First-principles data

RbSi5P3 [Pmmn] by r2SCAN+rVV10 -> mean atomic volume 22.6 Å^3/atom
PtAg2 [P-3m1, trigonal] by r²SCAN -> mean atomic volume 16.3 Å^3/atom